Task: estimate the r²SCAN+rVV10 result for C₂₄H₁₆Au₂N₈Pt [P1̄].
Answer: ΔE_hull 256 meV/atom, atomisation energy per atom 5.29 eV per atom, density 3.06 g/cm3 and E_form (SOC) 0.097 eV per atom

Q: What does r2SCAN meta-GGA give for Ac₃InGa₅O₁₄ [P321]?
A: The total spin magnetization with SOC is 0.97 μB per formula unit.

Q: What does r2SCAN meta-GGA give for Ca₂EuRuO₆ [Pc]?
A: The Ru–O nearest-neighbor distance is 1.94 Å, the Ca–O nearest-neighbor distance is 2.24 Å and the Eu–O nearest-neighbor distance is 2.30 Å.

Task: estimate the r2SCAN meta-GGA result for MnRuRhSi [F4̄3m].
Answer: bulk modulus B0 240 GPa

Task: estimate the r²SCAN+rVV10 shifted to the HSE06 gap result for Eu(SH)I [P6₃mc].
Answer: n⊥c (λ = 589 nm) 2.04 and refractive index for 589 nm light polarised parallel to the c-axis 1.98

Q: What does r2SCAN meta-GGA give for Y₂CoIr₃Ga₄ [P4̄m2]?
A: The fractional change in magnetic moment per fractional change in volume is 8.65 and the bulk modulus is 141 GPa.

Q: What does r2SCAN meta-GGA give for TaPd₂Pt [I4/mmm]?
A: The ε2 at 3 eV excluding the intraband (Drude) term is 38 and the ε2 at 5 eV excluding the intraband (Drude) term is 9.3.

Task: estimate the r2SCAN meta-GGA result for YScRu [I4mm].
Answer: real permittivity ε′ at 633 nm -0.30 and imaginary part of the relative permittivity at 633 nm 16

Task: estimate the r²SCAN+rVV10 result for Y₃InO [P1].
Answer: per-atom electron population of the occupied Y(4d) states 1.8, mean energy of the filled yttrium 4d states measured from the Fermi level -1.99 eV, per-atom electron population of the occupied In(5s) states 1.2, mean energy of the filled indium 5s states measured from the Fermi level -5.75 eV, per-atom electron population of the occupied In(5p) states 2.6 and mean energy of the filled indium 5p states measured from the Fermi level -1.76 eV

Task: estimate the HSE06 hybrid DFT result for NaLi2MnO4 [Pmn21].
Answer: calculated minimum direct energy gap 3.63 eV

Task: estimate the r²SCAN+rVV10 result for uranium dibismuthide [P4/nmm].
Answer: U-site μ_spin magnitude (incl. SOC) 2.34 μB

Task: estimate the r2SCAN meta-GGA result for Sc2NiAl8 [P4/mmm].
Answer: ε2 at 0.5 eV excluding the intraband (Drude) term 22, ε2 at 0.75 eV excluding the intraband (Drude) term 24, ε2 at 1 eV excluding the intraband (Drude) term 25, ε2 at 1.25 eV excluding the intraband (Drude) term 22, ε2 at 1.5 eV excluding the intraband (Drude) term 24 and ε2 at 2 eV excluding the intraband (Drude) term 26

Q: What does r2SCAN meta-GGA give for magnesium germanium nitride [Cm]?
A: The electron effective mass along [010] is 0.20 m_e, the me* at 16° from [101] is 0.26 m_e and the me* at 17° from [101̄] is 0.29 m_e.

Q: What does r2SCAN meta-GGA give for Ni₅Ga₃Sn₂ [Cmcm]?
A: The ε2 at 0.5 eV excluding the intraband (Drude) term is 68, the ε2 at 0.75 eV excluding the intraband (Drude) term is 44, the ε2 at 1 eV excluding the intraband (Drude) term is 25, the ε2 at 1.25 eV excluding the intraband (Drude) term is 16, the ε2 at 1.5 eV excluding the intraband (Drude) term is 14 and the ε2 at 2 eV excluding the intraband (Drude) term is 13.

Q: What does r2SCAN meta-GGA give for Mg3RhIn [C2/m]?
A: The hyperbolic window width is 0.00 eV and the average interband contribution to Im(ε) in the 800–2500 nm range is 37.

Q: What does r²SCAN+rVV10 give for Rb2SnAsH [P21/m]?
A: The effective hole mass along a direction tilted 2° from the normal to the a–b plane is 0.30 m_e, the mh* along b is 1.3 m_e and the mh at 2° to [100] is 1.8 m_e.

Task: estimate the r²SCAN + spin-orbit coupling result for TlYI₄ [C2/m].
Answer: hole-band spin splitting 0.00 meV, k-linear spin-splitting coefficient of the valence band 0.00 eV Å, conduction-band spin splitting Δc 0.00 meV and conduction-band spin-splitting coefficient α 0.00 eV Å

Q: What does r2SCAN meta-GGA give for Sc₃As [Cmcm]?
A: The N_3d(EF) of Sc in states/(eV·Sc atom) is 0.88, the N_4s(EF) of As in states/(eV·As atom) is 0.007 and the N_4p(EF) of As in states/(eV·As atom) is 0.074.

Task: estimate the r²SCAN+rVV10 result for Rb₂AgInCl₆ [R3̄].
Answer: per-atom electron population of the occupied Rb(4p) states 6.0, VBM-referenced center of mass of the occupied Rb 4p partial DOS -9.56 eV, per-atom electron population of the occupied Ag(4d) states 9.9, VBM-referenced center of mass of the occupied Ag 4d partial DOS -1.87 eV, per-atom electron population of the occupied In(5s) states 0.8 and VBM-referenced center of mass of the occupied In 5s partial DOS -7.13 eV

Task: estimate the r2SCAN meta-GGA result for K₂WO₂F₄ [C2/m].
Answer: energy offset between the first and second valence bands 0.33 eV

Task: estimate the r2SCAN meta-GGA result for MgPt₅Au₂ [I4/mmm].
Answer: unscreened Drude plasma frequency ħω_p 4.10 eV, minimum principal-axis bare plasma energy ħω_p,min 2.96 eV, localized surface plasmon resonance quality factor −ε1/ε2 at 633 nm 0.52, αs (opaque sample) 30 %, luminous transmittance of a 10 nm thick film 18 % and hyperbolic window width 0.00 eV

Task: estimate the HSE06 hybrid DFT result for MnTaMoO₆ [P4₂nm].
Answer: max abs(m) in Mn atomic spheres 4.11 μB and max abs(m) in Mo atomic spheres 0.55 μB

Q: What does HSE06 hybrid DFT give for C₉H₁₃ClNO₂P [P1̄]?
A: The calculated energy gap is 5.22 eV.

Q: What does r²SCAN+rVV10 give for ZrH₂Cl₆ [C2/c]?
A: The zirconium electric field gradient (Vzz) is -3.04 ×10²¹ V/m², the Zr-site field-gradient asymmetry parameter is 0.05, the unsigned quadrupole coupling constant (QCC) of Zr is 13.0 MHz, the highest zero-field quadrupole resonance frequency of the Zr nuclei is 3.88 MHz, the hydrogen electric field gradient (Vzz) is 2.32 ×10²¹ V/m² and the H-site field-gradient asymmetry parameter is 0.02.

Task: estimate the r2SCAN meta-GGA result for Cs₂MgH₄ [I4/mmm].
Answer: stiffness matrix element C11 36.5 GPa, stiffness matrix element C12 12.8 GPa, stiffness matrix element C13 7.0 GPa, stiffness matrix element C33 29.9 GPa, stiffness matrix element C44 7.0 GPa and stiffness matrix element C66 29.5 GPa

Task: estimate the r2SCAN meta-GGA result for Mg₃Hf₂ [R3̄m].
Answer: hafnium electric field gradient (Vzz) 18.1 ×10²¹ V/m², Hf-site field-gradient asymmetry parameter 0.00, unsigned quadrupole coupling constant (QCC) of Hf 1474 MHz and highest zero-field quadrupole resonance frequency of the Hf nuclei 316 MHz

Task: estimate the r2SCAN meta-GGA result for MgRuIn₄ [I4/mcm].
Answer: unscreened Drude plasma frequency ħω_p 3.82 eV, minimum principal-axis bare plasma energy ħω_p,min 3.64 eV, lowest plasmon energy 12.53 eV, αs (opaque sample) 41 %, luminous transmittance of a 10 nm thick film 22 % and hyperbolic window width 0.00 eV

Task: estimate the r²SCAN+rVV10 result for C12H15FN2O4 [C2].
Answer: energy offset between the first and second valence bands 0.00 eV

Q: What does r2SCAN meta-GGA give for Bi2ScO4Cl [P4/mmm]?
A: The per-atom electron population of the occupied O(2p) states is 5.0, the VBM-referenced center of mass of the occupied O 2p partial DOS is -2.64 eV, the per-atom electron population of the occupied Cl(3p) states is 5.6 and the VBM-referenced center of mass of the occupied Cl 3p partial DOS is -2.31 eV.

Task: estimate the r2SCAN meta-GGA result for VAl [Cmmm].
Answer: volume-normalized absorption cross section of a small nanosphere in water (400–700 nm) 11 μm²/μm³ and volume-normalized absorption cross section of a small nanosphere in water (700–1350 nm) 3.8 μm²/μm³

Task: estimate the r2SCAN meta-GGA result for Ca₂CoIr₃Ga₄ [P4̄m2].
Answer: fractional change in magnetic moment per fractional change in volume 1.65 and bulk modulus 113 GPa

Task: estimate the r2SCAN meta-GGA result for LiAcW₂O₈ [P1̄].
Answer: W–O nearest-neighbor distance 1.75 Å, Li–O nearest-neighbor distance 1.96 Å and Ac–O nearest-neighbor distance 2.53 Å